Calculated properties

M06-SX gives MgScPtAg (#216) a calculated band gap of 0.0 eV.